crystal & system & method & remark & C44 [GPa] & C55 [GPa] & C66 [GPa] \\
\hline
Ce-substituted Pca2₁ ZrO2, 6.25% of cation sites & biaxially strained (+3%) (001) film, one Zr30Ce2O64 special quasi-random supercell, monodomain state, direction 1 the long axis and direction 3 the polar axis, with P measured from fluorite & DFT (PBEsol) & not checked against measurements & 71 & 43 & 75 \\
polar orthorhombic HfO2 (space group 29) with cation-site Ni at 3.12% and compensating O vacancies on 1.56% of the O sublattice & no applied stress, random alloy modelled by one Hf31NiO63 SQS, single-domain, axis convention: 1 the longest axis, 3 parallel to P on the fluorite-referenced branch & r2SCAN+rVV10 & not checked against measurements & 92 & 90 & 129 \\
polar orthorhombic (Pca21) Hf0.5Zr0.5O2 & biaxially strained (+3%) (101) film, one Hf16Zr16O64 special quasi-random supercell, monodomain state, direction 1 the long axis and direction 3 the polar axis, with P measured from fluorite & DFT (PBEsol) & not checked against measurements & 71 & 32 & 93 \\
Hf0.5Zr0.5O2 in the polar orthorhombic phase (space group Pca2_1, No. 29) with uncompensated V_O on 6.25% of O sites & no applied stress, random alloy modelled by one Hf16Zr16O60 SQS, single-domain, axis convention: 1 the longest axis, 3 parallel to P on the fluorite-referenced branch & r2SCAN+rVV10 & not checked against measurements & 92 & 95 & 134 \\
polar orthorhombic (Pca21) ZrO2 with Fe on 6.25% of the cation sites and compensating vacancies on 1.56% of the O sites & stress-free, one quasi-random Zr30Fe2O63 cell, single domain, axis 1 the long one and 3 along the polarization as counted from fluorite & HSE06 hybrid DFT & not checked against measurements & 76 & 64 & 103 \\
polar orthorhombic Hf0.5Zr0.5O2 (space group 29) with cation-site Ga at 12.5% and compensating O vacancies on 3.12% of the O sublattice & biaxially strained (0%) (111) film, one Hf14Zr14Ga4O62 special quasi-random supercell, monodomain state, direction 1 the long axis and direction 3 the polar axis, with P measured from fluorite & r2SCAN meta-GGA & not checked against measurements; the polar phase is strongly distorted & 70 & 51 & 83 \\
polar orthorhombic (Pca21) ZrO2 with Y on 6.25% of the cation sites, compensating vacancies on 1.56% of the O sites and uncompensated vacancies on 1.56% of the O sites & stress-free, one quasi-random Zr30Y2O62 cell, single domain, axis 1 the long one and 3 along the polarization as counted from fluorite & r2SCAN+rVV10 & not checked against measurements & 80 & 75 & 106 \\
Ti-substituted Pca2₁ Hf0.5Zr0.5O2, 9.38% of cation sites & no applied stress, random alloy modelled by one Zr15Hf14Ti3O64 SQS, single-domain, axis convention: 1 the longest axis, 3 parallel to P on the fluorite-referenced branch & r2SCAN+rVV10 & not checked against measurements & 86 & 78 & 123 \\
polar orthorhombic (Pca21) Hf0.5Zr0.5O2 with Y on 6.25% of the cation sites, Ce on 3.12% of the cation sites and compensating vacancies on 1.56% of the O sites & stress-free, one quasi-random Zr15Hf14Y2CeO63 cell, single domain, axis 1 the long one and 3 along the polarization as counted from fluorite & HSE06 hybrid DFT & not checked against measurements & 84 & 74 & 109 \\
Pca2₁ HfO2 with Ca on 3.12% and Nb on 6.25% of the cation sites & no applied stress, random alloy modelled by one Hf29Nb2CaO64 SQS, single-domain, axis convention: 1 the longest axis, 3 parallel to P on the fluorite-referenced branch & r2SCAN+rVV10 & not checked against measurements & 95 & 96 & 137 \\
polar orthorhombic Hf0.5Zr0.5O2 (space group 29) with cation-site Al at 6.25% and compensating O vacancies on 1.56% of the O sublattice & biaxially strained (+1%) (001) film, one Hf15Zr15Al2O63 special quasi-random supercell, monodomain state, direction 1 the long axis and direction 3 the polar axis, with P measured from fluorite & DFT-LDA & not checked against measurements & 67 & 51 & 97 \\
Pca2₁ Hf0.5Zr0.5O2 with Ge on 6.25% and Ti on 6.25% of the cation sites & no applied stress, random alloy modelled by one Hf14Zr14Ge2Ti2O64 SQS, single-domain, axis convention: 1 the longest axis, 3 parallel to P on the fluorite-referenced branch & r2SCAN+rVV10 & not checked against measurements & 82 & 58 & 107 \\